[LDA] L12 PdNi3: density of states N(E) averaged over approximately E_F ± 0.4 eV = 1.526 states/eV per atom, spin polarisation of the electronic states near the Fermi level = -62.50 %, largest atomic spin magnetic moment = 0.732 μ_B
[PBE] AlGa3Sb4 (space group P-43m): mass density = 4.995 g/cm^3, average nearest-neighbor distance = 2.692 Å, lattice parameter a = 6.218 Å, mean nearest-neighbour (NN) distance of gallium for a coordination number of 4 = 2.692 Å, mean nearest-neighbour (NN) distance of aluminum for a coordination number of 4 = 2.694 Å
[HSE06@PBE] rutile GeO2 (space group P42/mnm), (101) surface, 9.7 Å film: E_vac − E_CBM = 5.27 eV
[PBEsol] SiGe15 (space group P3m1): calculated ε(lowest unoccupied) − ε(highest occupied) = 0.000 eV
[PBE+D3] aluminium nitride, (10-10) facet, thickness t = 10.8 Å: E_vac − E_CBM = 3.01 eV; vs observed: AlN (wurtzite, P63mc): electron affinity = 1.9 eV (298 K)
[PBEsol] beta-AlGaO3, (100) facet, thickness t = 17.7 Å: E_vac − E_CBM = 4.06 eV
[vdW-DF-cx] MoWSe4 (space group P-6m2), neutral interstitial hydrogen atom, 24-atom supercell (remark: doubtful): total spin magnetic moment of the cell = 0.258 μ_B, largest atomic spin magnetic moment = 0.054 μ_B
[HSE06] zinc-blende CuCl (space group F-43m), (110) surface, 11.2 Å film: calculated direct band gap = 3.191 eV; vs observed: bulk CuCl (F-43m): band gap = 3.3 eV (at the zone centre)
[r²SCAN+rVV10] NiPt3Si4 (space group P2_1/m) (remark: doubtful: it includes the strain energy of another functional's geometry): ΔE_f = -0.63 eV per atom
[PBEsol] InAl2Y3N6 (space group P31m), neutral nitrogen interstitial, 36-atom supercell: total spin magnetic moment of the cell = 1 μ_B, largest atomic spin magnetic moment = 0.306 μ_B
[PBEsol] Pb2STe (space group P3m1), (11-20) facet, thickness t = 6.5 Å: ionization potential (IP) = 4.64 eV
[LDA] PbC2O4 (space group P-1), sheet, 2 layers: ionization potential (IP) = 5.84 eV
[HSE06@PBE] PbFCl-type SrFBr, (100) facet, thickness t = 6.3 Å: ionization potential (IP) = 6.33 eV
[r2SCAN] AlNO4 (space group P21), (100) surface, 11.6 Å film: ionization potential (IP) = 7.72 eV
[PBE] BaSrRu2O6 (space group Imm2), neutral O vacancy (site 1 of 3), 30-atom cell: mean outward NN displacement Δr around the defect = -0.023 Å, largest atomic shift in the host crystal = 0.390 Å
[PBE] B2NP (space group P3m1), (11-20) facet, thickness t = 8.7 Å: E_vac − E_CBM = 3.88 eV
[MACE-MPA-0 (machine-learned potential)] Si4GeC2Sn (space group Cm): average volume per atom = 17.3 A^3/atom
[PBE] Pd3Ti2 (space group Cmcm): density of states N(E) averaged over approximately E_F ± 0.2 eV = 0.818 states/eV per atom
[PBEsol] PdPtSi2 (space group P2_1/m), (010) facet, thickness t = 3.6 Å: specific surface energy = 1.46 J/m^2
[PBE] GeSi3O8 (space group Cmmm), neutral oxygen vacancy (site 3 of 3), 24-atom supercell, referenced to the pure elements: defect formation enthalpy ΔH_f = 6.14 eV
[PBE] Ge5STe4 (space group Cm): ΔE_f = -0.11 eV per atom
[PBEsol] ZrCrN2 (space group P4/mmm): total magnetic moment per atom = 0.72 μB per atom
[optB86b-vdW] Pd4Se5S3 (space group R3) (remark: doubtful: it includes the strain energy of another functional's geometry): energy relative to the composition-weighted average of PdSe2 and PdS2 in their Pa-3 forms = 18.49 meV per atom
[PBEsol] zinc-blende ZnSe (space group F-43m), (110) surface, 8.0 Å film: ionization potential (IP) = 5.70 eV; vs observed: ionisation energy = 6.82 eV ((110) face, photothreshold)